Simulation summary

LDA gives the (110) surface of Zr2NbAu (space group P4/mmm) (9.7 Å film) an electronic DOS in a window of about ±0.2 eV centered on the Fermi energy of 1.259 states/eV per atom.